Co2NiGa3 (P4/mmm), (110) surface, 5.9 Å film / HSE06 (remark: doubtful: it includes the strain energy of another functional's geometry) / surface energy: 1.77 J/m²
monoclinic AlIn4P2As3 (Cm, No. 8), (010) slab, t_film = 8.4 Å / r2SCAN+D4+SOC (remark: doubtful: it includes the strain energy of another functional's geometry) / surface energy: 0.76 J/m²
TaPd (P4/nmm), (110) surface, 7.0 Å film / EAM (force field) / surface energy: 1.70 J/m²
monoclinic SnPbSTe (Cm, No. 8), (010) slab, t_film = 6.4 Å / r2SCAN+rVV10 / surface energy: 0.50 J/m²
trigonal yttrium gallium germanide (YGaGe) (P3m1, No. 156), (11-20) slab, t_film = 10.3 Å / HSE06 (remark: doubtful: it includes the strain energy of another functional's geometry) / surface energy: 0.93 J/m²
orthorhombic gallium aluminum arsenide (GaAl2As3) (Pmn21, No. 31), (100) slab, t_film = 8.0 Å / HISS (remark: doubtful: it includes the strain energy of another functional's geometry) / surface energy: 0.84 J/m²
rhombohedral Fe-Co-Ni compound FeCo4Ni2 (R3m, No. 160), (11-20) slab, t_film = 3.7 Å / MEAM (force field) / surface energy: 2.10 J/m²
tetragonal Ga2In3As2Sb3 (I-4m2, No. 119), (100) slab, t_film = 6.6 Å / SevenNet-0 (machine-learned potential) / surface energy: 0.36 J/m²
Sn5STe4 (R-3m), (11-20) surface, 8.8 Å film / GGA-PBEsol / surface energy: 0.31 J/m²
Cd5S2Se3 (C2), (100) surface, 18.9 Å film / TM (remark: doubtful: it includes the strain energy of another functional's geometry) / surface energy: 0.70 J/m²
Hf2Ni (I4/mcm), (100) surface, 9.5 Å film / PET-OMat-S (machine-learned potential) / surface energy: 1.82 J/m²
tetragonal Mg-In-Al compound MgInAl (P4/nmm, No. 129), (100) slab, t_film = 7.7 Å / r2SCAN+rVV10 / surface energy: 0.82 J/m²